Calculated properties

compound & space group & system & theory & remark & calculated bandgap [eV] & expt. \\
\hline
SrCu$_{2}$S$_{2}$ & I4$_{1}$/amd & - & HSE06 & - & 3.07 & - \\
Fe$_{3}$GaO$_{6}$ & P$\bar{1}$ & - & HSE06 & - & 3.59 & - \\
LaY2H6 & P4/mmm & - & HSE06 & - & 0.00 & - \\
Ba$_{3}$(AsO$_{4}$)$_{2}$ & R$\bar{3}$m & - & r2SCAN & - & 5.17 & - \\
ZnCo$_{3}$S$_{8}$ & P6$_{3}$/mmc & - & r2SCAN & - & 0.00 & - \\
Ag3RuS8 & P1 & - & optB86b-vdW & - & 0.00 & - \\
FeIn2O4(OH) & P3m1 & - & HSE06 & - & 3.14 & - \\
LiAlH4 & P2/c & - & HSE06 & - & 4.39 & - \\
Hg$_{5}$GaP$_{2}$O & P2$_{1}$/c & - & r2SCAN+rVV10 & - & 0.00 & - \\
Mn2GeTaSe6 & P312 & - & r2SCAN+rVV10 & - & 0.00 & - \\
VGaSi$_{2}$ & C2 & - & r2SCAN & - & 0.00 & - \\
IrSi$_{2}$O$_{6}$ & P$\bar{1}$ & - & HSE06 & - & 1.79 & - \\
ScAlO$_{3}$ & R$\bar{3}$ & - & HSE06 & - & 6.37 & - \\
NaAuTe & P6$_{3}$/mmc & - & r2SCAN+rVV10 & - & 0.00 & - \\
VN$_{2}$O$_{7}$ & P2$_{1}$/c & nonmagnetic calculation & r2SCAN+U+rVV10 & - & 1.41 & - \\
Fe$_{11}$O$_{16}$ & Pm & - & HSE06 & - & 0.65 & - \\
KNa$_{2}$BiO$_{4}$ & P2/c & - & QSGW & - & 4.52 & - \\
Ni2TaSi & Imm2 & - & r2SCAN & - & 0.00 & - \\
Sr4Be4Si19 & I-43m & - & r2SCAN & - & 0.52 & - \\
La2PdAg2Bi4 & Cmcm & - & r2SCAN+rVV10 & - & 0.00 & - \\
ErRu3O9 & R-3m & - & HSE06 & 4f levels left out & 1.92 & - \\
MgSi$_{3}$ & P2$_{1}$/m & - & r2SCAN & - & 0.00 & - \\
Hf2Ti2C3 & C2/m & - & r2SCAN & - & 0.00 & - \\
Ni5H4 & R-3m & - & r2SCAN & - & 0.00 & - \\
Fe$_{2}$Pd$_{3}$Al$_{6}$ & P$\bar{3}$m1 & - & r2SCAN & - & 0.00 & - \\
NaBa4YIr2O12 & R-3m & - & HSE06 & - & 1.77 & - \\
Zn$_{3}$AlAs$_{3}$ & C2/m & - & r2SCAN+rVV10 & - & 0.24 & - \\
ordered Cs$_{2.5}$K$_{0.5}$CdO$_{5}$N & P$\bar{1}$ & - & r2SCAN & - & 1.28 & - \\
RbK2LiGe3Si & Pmn21 & - & QSGW & - & 2.58 & - \\
BiAuO(SO$_{4}$) & P2$_{1}$/c & - & r2SCAN+rVV10 & - & 2.40 & - \\
S & P2$_{1}$/c & - & r2SCAN+D4 & - & 2.40 & S (Fddd): band gap = 2.65 eV (direct) \\
TaOI$_{2}$Br & C2/m & - & HSE06 & - & 1.97 & - \\